First-principles data

crystal, space group, theory, result
CuNb, Cmcm, hybrid DFT (HSE06), density of states within about 0.2 eV of the Fermi level 0.576 states/eV per atom
LiSr2AgP2, P-6m2, DFT (r2SCAN), computed smallest direct gap 1.123 eV
Hf₂N₂Se, Immm, DFT (PBEsol), computed smallest direct gap 1.971 eV
Nb2RuMo2, I4/mmm, hybrid DFT (HSE06), computed band gap 0.00 eV